Q: What does DFT-LDA give for SrRuCoO6 (P312)?
A: The magnetic moment per atom is 0.0 Bohr magnetons per atom.

Task: estimate the r2SCAN meta-GGA result for LuNi2Si3 (I4/mmm) (on the lattice of ScNi2Si3).
Answer: computed energy gap 0.0 eV

Q: What does r2SCAN meta-GGA give for CuMn2InS4 (I-42m) (on the lattice of CuMn2InSe4)?
A: The computed direct band gap is 1.066 eV.

Task: estimate the BEEF-vdW result for Heusler FeCo2Ga.
Answer: D(E) averaged from about 0.2 eV below to about 0.2 eV above E_F 0.285 states/eV per atom, average Fermi velocity 5.990 10⁵ m/s, spin polarization near the Fermi level 49.98 % and maximum atom-resolved spin moment 2.775 Bohr magnetons

Task: estimate the HSE06 hybrid DFT result for YNi4GaAl2 (R-3m).
Answer: C33 167.5 GPa, C44 62.40 GPa, isotropic Poisson ratio (VRH) 0.278, longitudinal sound velocity v_l (polycrystalline) 5.698 km/s, transverse acoustic velocity v_T in polycrystalline form 3.160 km/s and elastic-constant Debye temperature T_D 431.1 K

Q: What does SOGGA11-X give for Na3PSe4 (Pmn21)?
A: The computed energy gap is 4.6 eV.

Task: estimate the PET-OMAD-S (machine-learned potential) result for C18H12CuS12 (P-1) (remark: doubtful: it includes the strain energy of another functional's geometry).
Answer: formation energy per atom 0.1 eV/atom

Task: estimate the DFT-LDA result for ordered K0.5Li0.5NbO3 (Amm2) (remark: doubtful: it includes the strain energy of another functional's geometry).
Answer: formation energy per atom -2.8 eV/atom

Q: What does HISS give for C34H44 (P-1) (at 1 GPa)?
A: The computed direct band gap is 2.296 eV and the directional harmonic mean hole mass ⟨1/m_h*⟩⁻¹ is 5.863 m0.

Q: What does optB88-vdW give for Sr2WAgO6 (C2/m)?
A: The D(E) averaged from about 0.2 eV below to about 0.2 eV above E_F is 0.304 states/eV per atom.

Q: What does PET-OMAD-S (machine-learned potential) give for La3In3ZrTe8 (R-3m) (on the lattice of Y3In3ZrTe8)?
A: The C44 is 32.62 GPa, the isotropic Poisson ratio (VRH) is 0.249, the longitudinal sound velocity v_l (polycrystalline) is 2.921 km/s, the transverse acoustic velocity v_T in polycrystalline form is 1.690 km/s and the elastic-constant Debye temperature T_D is 174.7 K.

Q: What does r2SCAN meta-GGA give for Nb7Co6 (R-3m)?
A: The atomic volume is 14 Å^3/atom.

Q: What does r2SCAN meta-GGA give for Ag2CdSiSTe3 (Cm) (Cm order with 50% unlike pairs)?
A: The directional harmonic mean hole mass ⟨1/m_h*⟩⁻¹ is 0.381 m0 and the total energy with respect to the Cm configuration with 67% unlike-atom pairs is -1.564 meV per atom.

Task: estimate the B1WC result for AgAlP2SeS5 (P1).
Answer: computed energy gap 2.8 eV

Task: estimate the SOGGA result for Ta2Pt3 (Cmcm).
Answer: atomic volume 16 Å^3/atom

Task: estimate the HISS result for Ti6AgIn (Pm-3) (at 1.5 GPa).
Answer: computed energy gap 0.0 eV